## MoW2S4Se2, neutral missing S atom (site 2 of 4) in a sheet, 27 atoms/cell
PBE results
remark: doubtful
EA: 4.58 eV

## Bi4Sb2S9, nanosheet
PBEsol results
EA: 5.31 eV

## In2Al3P3As2 (R3m), (11-20) surface, 4.0 Å film
revPBE+D3(BJ) results
EA: 3.43 eV

## Ga2AlAs3 (Imm2), (010) surface, 12.1 Å film
PBE+D3 results
EA: 4.12 eV

## KO3Cl phase II, (11-20) surface plane, 17.1-Å-thick slab
PBEsol results
EA: 1.27 eV

## orthorhombic GeSiO4 (Cmmm), (010) surface plane, 12.3-Å-thick slab
PBE results
EA: 5.97 eV

## Al2GaP2As (Imm2), (010) surface, 3.9 Å film
RPBE+D3 results
EA: 3.41 eV

## HgTe (F-43m), (110) surface, 4.6 Å film
PBE results
EA: 3.65 eV
experiment: HgTe (F-43m): electron affinity = 5.5 eV

## diamond-cubic Ge, (001) surface plane, slab thickness 10.1 Å, H-passivated
rSCAN results
EA: 3.67 eV

## tetragonal calcium carbide CaC2 (I4/mmm), (001) surface plane, 15.8-Å-thick slab
rVV10 results
EA: 4.72 eV

## monoclinic bismuth bromide BiBr3 (C2/m), nanosheet, 1L
rev-vdW-DF2 results
EA: 4.41 eV

## orthorhombic barium silver tin selenide BaAg2SnSe4 (I222), (001) surface plane, 8.6-Å-thick slab
PBE results
EA: 4.16 eV

## hexagonal BN (P-6m2), nanosheet, 2-layer-thick film
HSEsol results
remark: doubtful
EA: 0.94 eV
experiment: BN (cubic, F-43m): electron affinity = -0.3 eV

## hexagonal ZnCdPF (P-6m2), (11-20) surface plane, 6.1-Å-thick slab
revPBE results
EA: 4.02 eV

## rocksalt AgCl, (001) surface plane, 11.2-Å-thick slab
LDA results
EA: 5.21 eV
experiment: AgCl (Fm-3m): electron affinity = 3 eV

## trigonal indium gallium phosphide InGa3P4 (P3m1), (11-20) surface plane, 9.9-Å-thick slab
PBEsol results
EA: 3.85 eV

## trigonal Cd2SSe (P3m1), (11-20) surface plane, 8.4-Å-thick slab
optB86b-vdW results
EA: 4.45 eV

## Bi3SbTe6, nanosheet
PBE+D3 results
remark: doubtful
EA: 4.42 eV

## trigonal SiGe (P3m1), (11-20) surface plane, slab thickness 6.0 Å, H-passivated
RPBE results
EA: 3.02 eV

## In2SeS (R3m), sheet, 1 layer
LDA results
remark: doubtful
EA: 4.92 eV

## Al3PAs2 (I-4m2), (100) surface, 6.0 Å film
revPBE results
EA: 4.93 eV

## monoclinic tungsten molybdenum sulfide WMoS4 (C2/m), nanosheet, 2-layer-thick film
r2SCAN+rVV10 results
EA: 4.20 eV

## zincblende SnGe, (110) surface plane, slab thickness 6.6 Å, H-passivated
r2SCAN results
EA: 3.72 eV

## NaSb (P21/c), (001) surface, 5.5 Å film
PBEsol results
EA: 2.48 eV